Simulation summary

We ran r²SCAN+D3(BJ) on Hf2TiTe6 (P-3m1) and found that its density of states within about 0.4 eV of the Fermi level is 0.314 states/eV per atom.
We ran PET-OMAD-S (machine-learned potential) on the (112̄0) facet of strontium titanium antimonide SrTiSb₂ (No. 166) (8.2 Å film) and found that its surface energy is 0.67 J/m2.